First-principles data

| Compound | System | Theory | Remark | Result |
|---|---|---|---|---|
| the gas-phase reaction MoOF4 → MoF4 + O | - | PBE0-D3(BJ) | not checked against measurements | molar enthalpy of reaction at 298 K 552.5 kJ mol⁻¹; reaction entropy change, ΔS_r, at 298 K and 1 bar 169 J/(mol K) |
| H-Ge(110) surface with each top Ge atom singly terminated | etch step (*Ge)(*GeH)2GeH + H2O(g) + H2O(g) → (*GeH)2GeH(OH) + *GeH + H2O(g) (H2O breaking the Ge-Ge back bond, with a second H2O as the proton's relay), 1.36 nm² slab model | HSE06-D3(BJ)//r²SCAN+rVV10 with a ωB97M-V cluster correction | r2SCAN+rVV10 missed its lab check on barriers | ΔE‡ relative to the adsorbed reactants 2.02 eV; TS energy relative to isolated reactants 1.54 eV; reverse barrier height measured from the adsorbed product state 1.01 eV |
| the Σ53 (720)[001] symmetric tilt grain boundary in fcc Al | - | RPBE | not checked against measurements; the work of separation may be too high | interfacial work of separation 1.36 J/m² |
| a-Al2O3 slab with 7.2 surface OH per nm² | MoO2Cl2 adsorbed on a full inhibitor layer of butylphosphonic acid (bound by BuPO3H2 + OH* → PC4H10O3* + H2O; 5.4 per nm²), slab cell with a surface area of 1.11 nm² | optB88-vdW//r²SCAN+rVV10 | not checked against measurements; one patch of a glass that a learned potential made; the reference layer relaxed to a lower form; the slab has a lower form | molecular E_ads, negative for exothermic adsorption -0.56 eV |